Simulation summary

formula & system & theory & remark & result \\
\hline
hydroxylated m-HfO₂(1̄11) (2.3 terminal OH/nm², 2.3 bridging OH/nm²) & reaction O-H* + MoO2Cl2 → O-MoO2Cl* + HCl at a full inhibitor layer of (dimethylamino)trimethylsilane (bound by SiMe3(NMe2) + H* → SiC3H9* + C2H7N; 3.1 per nm²), less one molecule per cell,, 1.31 nm² periodic slab model & optB88-vdW//r2SCAN+rVV10 & not checked against measurements; the reference layer relaxed to a lower form & reaction energy (from the separated reactants to the adsorbed products) -1.03 eV; reaction energy (from the separated reactants to the separated products) -0.74 eV \\
clean W(110) surface & reaction AlMe2(OiPr) → AlMe(OiPr)* + Me* (AlMe2(OiPr) = isopropoxodimethylaluminium) at a full inhibitor layer of aniline (bound by aniline → C6H6N* + ½ H2; 2.7 per nm²), 1.48 nm² slab cell, gas phase at 10 Pa & transition-state theory on rev-vdW-DF2//r2SCAN+rVV10 & not checked against measurements; an unconfirmed saddle; the inhibitors move aside, over an unknown barrier; the top may be a constrained point on the way into the layer; with estimated vibrations & log10 of the rate constant of the reaction from the adsorbed state in s⁻¹ (250 °C) 1.8 \\
amorphous MoO3 with 4.1 OH per nm² (a model of molybdenum's native oxide) & reaction C6H6N* + H2 → aniline + H* at a full inhibitor layer of aniline (bound by aniline + OH* → C6H6N* + H2O; 2.7 per nm²), 1.46 nm² cell, gas at 10 Pa & transition-state theory on rev-vdW-DF2//r2SCAN+rVV10 & r2SCAN+rVV10 missed its lab check on layers' densities and losses; a structure isn't fully relaxed; one patch of a glass that a learned potential made & Arrhenius activation energy of desorption of the gaseous product (250 °C) 0.60 eV; log10 of the rate constant of desorption of the gaseous product in s⁻¹ (250 °C) 12.6 \\
bare TiN(100) surface & MoO2Cl2 adsorbed on a full inhibitor layer of octylphosphonic acid (bound by OctPO3H2 → PC8H18O3* + ½ H2; 5.0 per nm²), 1.78 nm² periodic slab model & optB88-vdW//r2SCAN+rVV10 & not checked against measurements & molecular adsorption energy (negative if bound) -0.51 eV \\
OH-covered Cu₂O(100) (5.6 bridging OH per nm²), a model for native Cu oxide & reaction O-H* + HfCl4 → O-HfCl3* + HCl at a full inhibitor layer of 3-hexyne (bound by hexyne + H* → C6H11*; 2.8 per nm²), 1.43 nm² periodic slab model & optB88-vdW//r2SCAN+rVV10 & not checked against measurements; a higher saddle may lie on the way; an unconfirmed saddle & transition-state energy (relative to the separated reactants) -0.26 eV; activation barrier (from the adsorbed state) 0.80 eV; shift of the transition-state energy by the inhibitor (inhibited less uninhibited surface, each at its best site) 0.42 eV \\
amorphous Si₃N₄, surface groups: 4.3 NH₂/nm² + 4.3 NH/nm² & tetrakis(dimethylamido)hafnium adsorbed on a full inhibitor layer of phenol (bound by phenol → C6H5O* + H*; 1.7 per nm²), 1.16 nm² slab cell, gas phase at 10 Pa & transition-state theory on r2SCAN+rVV10 & not checked against measurements; one patch of a glass that a learned potential made; the slab has a lower form; with estimated vibrations & log10 of the equilibrium fractional coverage by the intact molecule, ignoring reactions (250 °C) -5.2 \\
methyl-functionalized amorphous SiO₂ (model of SiOCH) with 2.8 Si-CH₃/nm² and 1.4 OH/nm² & reaction O-H* + CoCp(CO)2 → O-Co(CO)2* + CpH (CoCp(CO)2 = dicarbonyl(cyclopentadienyl)cobalt) at a full inhibitor layer of acetic acid (bound by AcOH + OH* → C2H3O2* + H2O; 0.7 per nm²), 1.45 nm² periodic slab model & ωB97M-V//r2SCAN+rVV10 & not checked against measurements; one patch of a glass that a learned potential made; the slab may have a lower form & transition-state energy (relative to the separated reactants) 2.20 eV; activation barrier (from the adsorbed state) 3.02 eV; shift of the transition-state energy by the inhibitor (inhibited less uninhibited surface, each at its best site) 1.01 eV; reaction energy (from the separated reactants to the adsorbed products) 1.16 eV; reaction energy (from the separated reactants to the separated products) 2.00 eV \\
amorphous Al2O3 with 7.2 OH per nm², carrying the product of O-H* + MoOF4 → O-MoOF3* + HF & reaction MoOF3* + H2 → MoHF3(OH)*, 1.11 nm² cell, gas at 10 Pa & transition-state theory on r2SCAN+rVV10 & not checked against measurements; a lower path may exist; one patch of a glass that a learned potential made; the slab has a lower form; with estimated vibrations & log10 of the prefactor of the reaction from the adsorbed state in s⁻¹ (250 °C) 10.6; log10 of the rate constant of the reaction from the adsorbed state in s⁻¹ (250 °C) -9.0 \\
clean Cu(111) surface & H2O adsorbed on a full inhibitor layer of octylphosphonic acid (bound by OctPO3H2 → PC8H18O3* + ½ H2; 5.4 per nm²), 1.48 nm² periodic slab model & RPBE//r2SCAN+rVV10 & r2SCAN+rVV10 missed its lab check on layers' densities and losses; includes a rearrangement of the surface & molecular adsorption energy (negative if bound) 0.90 eV \\
clean Ru(0001) surface & reaction Ru(EtCp)2 → C14H17Ru* + H* (by C-H scission; Ru(EtCp)2 = bis(ethylcyclopentadienyl)ruthenium) at a full inhibitor layer of 1-hexene (bound by BuCHCH2 → C6H11* + ½ H2; 4.4 per nm²), 1.57 nm² slab cell, gas phase at 10 Pa & transition-state theory on rev-vdW-DF2//r2SCAN+rVV10 & not checked against measurements; with estimated vibrations & Arrhenius activation energy of the reaction from the adsorbed state (250 °C) 1.88 eV; log10 of the rate constant of the reaction from the adsorbed state in s⁻¹ (250 °C) -5.2; log10 of the reverse rate constant in s⁻¹ (250 °C) 7.3; log10 of the reaction probability per collision (250 °C) -18.9 \\
wurtzite CoO(0001) with 5.7 bridging OH per nm² (a model of native cobalt oxide) & reaction [C6H6N]* + Ru(tmm)(CO)3 → [C6H6N]Ru(tmm)(CO)2* + CO (Ru(tmm)(CO)3 = tricarbonyl(trimethylenemethane)ruthenium) at a full inhibitor layer of aniline (bound by aniline + OH* → C6H6N* + H2O; 3.6 per nm²), less one molecule per cell,, 1.40 nm² periodic slab model & rev-vdW-DF2//r2SCAN+rVV10 & not checked against measurements; a higher saddle may lie on the way; from a constrained structure, not a true saddle; the constraint may raise the top; this method nearly closes the oxide's gap & transition-state energy (relative to the separated reactants) 3.19 eV; activation barrier (from the adsorbed state) 3.77 eV \\
clean Pt(111) surface & reaction Ru(EtCp)(NC4H4) → Ru(EtCp)* + NC4H4* (Ru(EtCp)(NC4H4) = (ethylcyclopentadienyl)(pyrrolyl)ruthenium), 1.07 nm² periodic slab model & rev-vdW-DF2//r2SCAN+rVV10 & r2SCAN+rVV10 missed its lab check on barriers; a lower, reacted state exists; its electronic state is in doubt & activation barrier (from the adsorbed state) 0.67 eV \\
clean Mo(110) surface & diethylzinc adsorbed on a full inhibitor layer of butanethiol (bound by BuSH → C4H9S* + ½ H2; 5.9 per nm²), 1.54 nm² periodic slab model & rev-vdW-DF2//r2SCAN+rVV10 & not checked against measurements & molecular adsorption energy (negative if bound) -0.35 eV \\
2×1 reconstruction of the Si₀.₅Ge₀.₅ (100) surface terminated with one hydrogen per dimerized atom & Si3H8 adsorbed, 1.22 nm² periodic slab model & optB88-vdW//r2SCAN+rVV10 & not checked against measurements; one random arrangement of the alloy & molecular adsorption energy (negative if bound) -0.59 eV \\
model Ru native oxide: disordered RuO₂ overlayer on Ru(0001), 3.8 OH per nm² & reaction O-H* + HfCl4 → O-HfCl3* + HCl at a full inhibitor layer of butanethiol (bound by BuSH + OH* → C4H9S* + H2O; 3.8 per nm²), less one molecule per cell,, 1.57 nm² slab cell, gas phase at 10 Pa & transition-state theory on optB88-vdW//r2SCAN+rVV10 & not checked against measurements; its electronic state is in doubt; one patch of a glass that a learned potential made; the reference layer relaxed to a lower form; with estimated vibrations & Arrhenius activation energy of the reaction from the adsorbed state (250 °C) 0.97 eV; log10 of the rate constant of the reaction from the adsorbed state in s⁻¹ (250 °C) 3.7; log10 of the reverse rate constant in s⁻¹ (250 °C) 10.3; log10 of the reaction probability per collision (250 °C) -0.7 \\
pristine C54-TiSi₂(001) & reaction C6H6N* + H2O → aniline + OH* at a full inhibitor layer of aniline (bound by aniline → C6H6N* + H*; 4.5 per nm²), 1.57 nm² slab cell, gas phase at 10 Pa & transition-state theory on r2SCAN+rVV10 & this method missed its lab check on layers' densities and losses; a higher saddle may lie on the way; a lower path may exist; the loss may only thin the layer; the saddle may be that of another motion; the slab has a lower form & log10 of the net rate per site in s⁻¹, ignoring competing reactions (150 °C) -3.0; log10 of the net rate per site in s⁻¹, ignoring competing reactions (250 °C) -1.3; log10 of the net rate per site in s⁻¹, ignoring competing reactions (350 °C) -0.3; log10 of the net rate per site in s⁻¹, ignoring competing reactions (450 °C) 0.1 \\